Calculated properties

* amorphous InGaZnO<sub>4</sub> generated with a cooling rate of 3 K/ps, In atom (bonded to 6 O; 3.19 Å from the defect) at an O vacancy holding one H (charge -1; as H on metal; the missing O was bonded to 2 Ga and 1 Zn; nearest metals Zn at 1.4 Å, Ga at 1.4 Å, Ga at 2.0 Å, Zn at 3.4 Å and Zn at 3.7 Å): HSE06 on r2SCAN geometries (remark: such values missed their lab check, which had only other elements; a learned potential made the glass; it may ionize in a larger cell; metals trap two of the electrons, and in HSE06 such forms are almost never as stable as charge +1) indium-115 quadrupolar coupling C_Q -134 MHz